First-principles data

r2SCAN+D3(BJ) gives an isolated sheet of monoclinic InGaSSe [Cm] (2-layer) an electron affinity (EA) of 4.2 eV.
LDA predicts that a vacancy-ordered double perovskite Cs2SnCl6(111) slab [Fm-3m] (slab thickness = 17.9 Å) has an electron affinity (EA) of 4.3 eV.
PBE gives the (110) surface of LiSi2N3 [Cmc21] (9.2 Å film) an electron affinity (EA) of 1.9 eV.
PBE gives a t-ZrO2(100) slab (slab thickness = 9.1 Å) an electron affinity (EA) of 2.2 eV. Experimentally, ZrO2 (phase not stated) has an electron affinity of 2.07 eV.
PBEsol gives a rhombohedral Al2O3(11-20) slab [R3m] (slab thickness = 9.1 Å) an electron affinity (EA) of 3.4 eV. Experimentally, Al2O3 (phase not stated) has an electron affinity of 1.92 eV.
LDA predicts that a monoclinic ordered Mg0.5Zn0.5O(010) slab [Cm] (slab thickness = 6.6 Å) has an electron affinity (EA) of 4.1 eV.
PBE gives a tetragonal LiMnAsO4(100) slab [I-4] (slab thickness = 5.0 Å) an electron affinity (EA) of 4.1 eV.
RPBE gives a (001)-oriented film of SnO2 (approximately 8 Å thick) an electron affinity (EA) of 5.8 eV.
PBE gives a trigonal CaMg2Sb2(0001) slab [P-3m1] (slab thickness = 7.5 Å) an electron affinity (EA) of 2.2 eV.
optB86b-vdW gives a sheet of LaOI [P4/nmm] (2 layers) an electron affinity (EA) of 3.3 eV.
PBEsol predicts that a trigonal ordered Hg0.5Zn0.5Se(11-20) slab [P3m1] (slab thickness = 4.1 Å) has an electron affinity (EA) of 3.8 eV.
PBE gives an isolated sheet of BP an electron affinity (EA) of 4.2 eV.